At the transition-state theory on r2SCAN+rVV10 level, the etch step (*O)2SiF2 + H2O(g) + H2O(g) → (*O)SiF2(OH) + *OH + H2O(g) (H2O breaking the Si-O back bond, with a second H2O as the proton's relay) on α-quartz SiO2(0001) surface with 9.7 geminal OH groups per nm² (1.44 nm² cell) (remark: this method missed its lab check on barriers) shows a decadic logarithm of the barrier-crossing rate constant in s⁻¹ from the adsorbed state at 25 °C of -11.5, a decadic logarithm of the barrier-crossing rate constant in s⁻¹ from the adsorbed state at 250 °C of -2.4 and a decadic logarithm of the barrier-crossing rate constant in s⁻¹ from the adsorbed state at 600 °C of 2.2.

According to transition-state theory on HSE06-D3(BJ)//r2SCAN+rVV10 with a CCSD(T) cluster correction, the reaction SiH2Cl2(g) → SiH2Cl* + Cl* (dissociative adsorption) at the two atoms of one dimer (bare Si and bare Si) on Si(001)-(2×1):H surface, apart from the reacting sites (2.36 nm² cell) (remark: r2SCAN+rVV10 missed its lab check on barriers) has a log k (base 10, s⁻¹) referenced to the adsorbed state, T = 800 °C of 11.3 and a log k (base 10, s⁻¹) referenced to the adsorbed state, T = 1000 °C of 11.4.

According to transition-state theory on HSE06-D3(BJ)//r2SCAN+rVV10 with a ωB97M-V cluster correction, the etch step (*Ge)2(*GeH)Si(OH) + H2O(g) + H2O(g) → (*Ge)(*GeH)Si(OH)2 + *GeH + H2O(g) (H2O breaking the Si-Ge back bond, with a second H2O as the proton's relay) on Si0.5Ge0.5(100)-(2×1):H (one H per dimer atom) (at the Si that starts bonded to O at 1.66, Ge at 2.39, Ge at 2.39 and Ge at 2.46 Å, whose 2.39 Å bond breaks, 1.22 nm² cell) (remark: r2SCAN+rVV10 missed its lab check on barriers; one random arrangement of the alloy) has a decadic logarithm of the barrier-crossing rate constant in s⁻¹ from the adsorbed state at 25 °C of -13.3, a decadic logarithm of the barrier-crossing rate constant in s⁻¹ from the adsorbed state at 250 °C of -2.9 and a decadic logarithm of the barrier-crossing rate constant in s⁻¹ from the adsorbed state at 600 °C of 2.6.